DFT results

Crystal  System  Theory  Remark  Result
amorphous 2:3:1 indium-gallium-zinc oxide  O atom (bonded to 1 In, 1 Ga and 2 Zn; 2.89 Å from the defect) at interstitial H (charge -1; as H on metal; nearest metals Zn at 1.6 Å, Ga at 1.9 Å, Zn at 2.3 Å, Ga at 2.8 Å and Ga at 3.0 Å)  LAK on r2SCAN geometries  such values missed their lab check; a learned potential made the glass; usually not the lowest form at this charge  ¹⁷O C_Q 2.93 MHz
amorphous In-Zn-O with In:Zn = 5:1  O atom (of a hydroxyl; neighbours In at 2.10 Å (which has 4 O), In at 2.29 Å (6 O), In at 2.38 Å (6 O); H at 1.002 Å; 1.0 Å from the defect) at interstitial H (charge +1; as a hydroxyl; nearest metals In at 2.5 Å, In at 2.7 Å, In at 2.8 Å, In at 2.8 Å and In at 2.9 Å)  HSE06 on r2SCAN geometries  such values missed their lab check; a learned potential made the glass; the sign means little, as η is near 1  ¹⁷O C_Q 4.35 MHz; quadrupolar asymmetry parameter η_Q 0.92
amorphous InGaZnO4 (cooled at 3 K/ps)  O atom (bonded to 2 Ga and 2 Zn at 1.93 to 2.16 Å), defect-free, quenched sample 2  HSE06 on r2SCAN geometries  such values missed their lab check; a learned potential made the glass  ¹⁷O C_Q 3.49 MHz
amorphous In-Ga-O with In:Ga = 1:5  O atom (bonded to 1 In and 2 Ga at 1.81 to 2.07 Å), defect-free, quenched sample 2  r2SCAN  such values missed their lab check; a learned potential made the glass  ¹⁷O C_Q 5.29 MHz; quadrupolar asymmetry parameter η_Q 0.71